First-principles data

| formula | symmetry | system | method | result |
|---|---|---|---|---|
| LaZr₂N₃ (lanthanum zirconium nitride) | I4/mmm, #139 | - | DFT (PBEsol) | ΔE_f -1.56 eV/atom |
| Ni5Sn | C2/m | - | DFT (r2SCAN) | ΔE_f -0.02 eV/atom |
| montroydite (mercuric oxide) | Pnma, #62 | (001) biaxial strain, ε = +2% | r2SCAN+D3(BJ) | min. optical phonon freq. at Γ (imag. as negative) 37.28 1/cm |
| Na2ScSbSe4 | P2/m | - | LDA (VWN) | calculated smallest direct gap 1.223 eV |